Computed values

At the DFT (PBE) level, Ge3Si5 in Amm2, orthorhombic shows a harmonic mean of the directional hole effective masses of 0.154 m0.
According to DFT-LDA, MgLa2S4 in Fd-3m, cubic (at 3 GPa) has a volume per atom of 26.0 Å^3/atom.
At the PET-OMAD-S (machine-learned potential) level, GaAlO3 in R32, rhombohedral ((0001) biaxial strain, ε = +1%) shows a volume per atom of 9.3 Å^3/atom.
At the MACE-MPA-0 (machine-learned potential) level, Sn2TiTaO6 in P4/mmm, tetragonal shows a heat of formation of -2.26 eV atom⁻¹.